First-principles data

Calculations on the (100) face of cubic spinel Zn2GeO4 in Fd-3m with r²SCAN yield an ionization energy of 7.6 eV.
Calculations on ordered SrHf0.5Ti0.5O3 in Pc with the study of doping limits (r²SCAN, against HSE06's band edges) yield a p-type doping limit above the VBM of 1.30 eV and an n-type doping limit below the conduction band minimum of -0.77 eV.
Calculations on RbNi2GeO7As in R-3 with r²SCAN+U+rVV10 yield a net spin moment of 0.0 μB per atom.
Calculations on Sn2Pt15Ta2Tm in I4/mmm with r²SCAN yield an incompressibility of 232 GPa.
With r²SCAN, we obtain for Ta5Ti4NaC8Sb2 in R-3m a calculated band gap of 0.0 eV.
With r²SCAN+rVV10, we obtain for ordered Mg0.5Zn0.5SiN2 in Pc a net spin moment of 0.0 μB per atom.
Calculations on SnRb2O3 in Cmcm with HSE yield a calculated min. direct gap of 3.93 eV and a calculated E_g (with SOC) of 3.93 eV.
Calculations on Ag on Cd's site in LiMg2CdAlS5 in C2 with the study of a defect (r²SCAN+rVV10, along one configuration coordinate) yield an acceptor-related photoluminescence bandwidth (room temperature) of 0.37 eV and a HR factor of the defect of 9.4.